First-principles data

Crystal, Space group, Theory, Lattice parameter a [Å], Cell length c [Å], observed
MnSn2, I4/mcm, r²SCAN, 6.757, 5.687, a = 6.66 Å (tI12)